Q: What does r²SCAN give for the Mg-S pair (Mg_{Si}–S_{O}) in low quartz (silicon(IV) oxide) (charge state 0)?
A: The Bader charge of O (one atom 1.2 Å from the defect's centre) is -1.36 e, the Bader charge of O (one atom 1.9 Å from the defect's centre) is -1.57 e, the Bader charge of O (one atom 2.2 Å from the defect's centre) is -1.58 e, the Bader charge of Si (one atom 2.8 Å from the defect's centre) is 3.22 e, the Bader charge of Si (one atom 3.0 Å from the defect's centre) is 3.09 e and the Bader charge of Si (one atom 3.1 Å from the defect's centre) is 3.21 e.

Task: estimate the r²SCAN on r²SCAN+rVV10 geometries result for a surface O atom (bonded to H and Hf, and to Hf of the adsorbate; 0.9 Å below the adsorbate-free surface's top heavy atom) beside the adsorbed product of the step O-HfCl3* + H2O → O-HfCl2(OH)* + HCl (earlier: HfCl4 binds at O-H and loses Cl as HCl) on amorphous HfO2 with 6.7 OH per nm² (coverage 0.84 per nm²) (remark: one small patch, and a learned potential made the glass; the product may have lower forms).
Answer: Bader charge of O (ground state) -1.33 e and Bader charge of O (with the core hole, counting its charge) -0.82 e